Simulation summary

CsHBr$_2$ [I4/mcm, tetragonal], +2.25% shear strain between [110] and [001] by DFT (PBEsol) → energy relative to the unstrained cell 0.264 meV/atom, shear stress 0.114 GPa
CdHg$_2$ZnTe$_4$ [I$\bar{4}$, tetragonal], +0.8% biaxial strain in the (001) plane by SOGGA → energy relative to the unstrained cell 0.530 meV/atom, mean in-plane stress, positive in tension 0.353 GPa
La$_2$P [I4/mmm, tetragonal], -1.5% biaxial strain in the (001) plane by SevenNet-0 (machine-learned potential) → energy relative to the unstrained cell 2.490 meV/atom, mean in-plane stress, positive in tension -0.995 GPa
NpOSe [P4/nmm, tetragonal], +2.4% uniaxial strain along [100] by MACE-MPA-0 (machine-learned potential) → energy relative to the unstrained cell 3.738 meV/atom, uniaxial stress, positive in tension 2.811 GPa
Ca$_8$Pd$_6$CuAg [Fmm2, orthorhombic], -3% biaxial strain in the (100) plane by CHGNet 0.3.0 (machine-learned potential) → energy relative to the unstrained cell 5.662 meV/atom, mean in-plane stress, positive in tension -1.272 GPa
C$_4$H$_7$BrINTe$_2$ [Cc, monoclinic], +2% uniaxial strain along [001], other dimensions held by DFT (r2SCAN) → energy relative to the unstrained cell 0.265 meV/atom, uniaxial stress, positive in tension 0.259 GPa
Sr$_4$Pd$_8$Bi$_3$Sb [Fmm2, orthorhombic], +3% biaxial strain in the (010) plane, other dimensions held by PET-OMAD-S (machine-learned potential) → energy relative to the unstrained cell 15.89 meV/atom, mean in-plane stress, positive in tension 3.318 GPa
SbInO$_3$ [Pnma, orthorhombic], +1.2% shear strain between [010] and [001] by DFT (PBEsol) → energy relative to the unstrained cell 0.455 meV/atom, shear stress 0.898 GPa
Hf$_5$Os$_4$Co [P4/mmm, tetragonal], +3% biaxial strain in the (001) plane, other dimensions held by SevenNet-l3i5 (machine-learned potential) → energy relative to the unstrained cell 38.07 meV/atom, mean in-plane stress, positive in tension 11.13 GPa
HT-TiPtGe [Pnma, orthorhombic], -1.5% biaxial strain in the (001) plane by DFT (r2SCAN) → energy relative to the unstrained cell 6.945 meV/atom, mean in-plane stress, positive in tension -4.586 GPa
Te [P3$_1$21, trigonal], -1.2% uniaxial strain along [0001] by r2SCAN-L → energy relative to the unstrained cell 0.470 meV/atom, uniaxial stress, positive in tension -0.378 GPa
Rb2AgBiBr6 [Fm-3m], +2% uniaxial strain along [111] by PET-OMat-S (machine-learned potential) → energy relative to the unstrained cell 0.723 meV/atom, uniaxial stress, positive in tension 0.329 GPa